Simulation summary

When VTiO$_4$ (I$\bar{4}$m2) is calculated with DFT (LDA), the density of states within about 0.2 eV of the Fermi level is 0.507 states/eV per atom, the spin polarisation near the Fermi level is 81.83 % and the largest spin moment on one atom is 0.601 μB.
We ran Tersoff (force field) on GeSi$_3$ (P3m1) ((10$\bar{1}$0)-plane biaxial strain: +1%) and found that its lowest optical phonon at the zone centre (negative if imaginary) is 144.9 cm⁻¹.
We ran DFT-PBE on Rh$_3$Si$_2$ (P$\bar{3}$m1) ((10$\bar{1}$0)-plane biaxial strain: +1.5%) and found that its density of states within about 0.2 eV of the Fermi level is 0.254 states/eV per atom.
We ran DFT-PBE on Sr2ZrPbO6 (P4/mmm) and found that its lowest optical phonon at the zone centre (negative if imaginary) is -89.89 cm⁻¹.
When AlB3N2P2 (Pmm2) is calculated with rVV10, the formation energy is 0.0 eV per atom.
When Rb4Pd3Ni3S8 (C2) is calculated with DFT-PBEsol (remark: doubtful: it includes the strain energy of another functional's geometry), the formation energy is -0.9 eV per atom.
When trigonal ordered In₀.₅Ga₀.₂₅Al₀.₂₅N (P3m1, no. 156) is calculated with GFN1-xTB (tight binding), the volume is 15 Å³ per atom.
When La$_2$I$_3$Br$_3$ (P$\bar{6}$) is calculated with PET-MAD-S 1.6 (machine-learned potential), the bulk modulus is 27 GPa.